Simulation summary

zinc iodate (Zn(IO3)2) in P21; DFT-r2SCAN; electronic permittivity 3.89; lowest optical vibration at Γ 60 cm⁻¹; highest vibration at Γ, with the longitudinal shift 823 cm⁻¹; mean frequency of the polar vibrations 214 cm⁻¹
KLi6BiO6 in R-3m; a calculation of effective masses (r2SCAN on HSE06's structure, without spin-orbit coupling); hole mass in the lightest direction 1.35 mₑ; hole mass in the heaviest direction 1.82 mₑ; holes' distance to the next band at their edge 0.39 eV; electrons' least distance to the next band, among the states near their edge 4.26 eV; holes' least distance to the next band, among the states near their edge 0.05 eV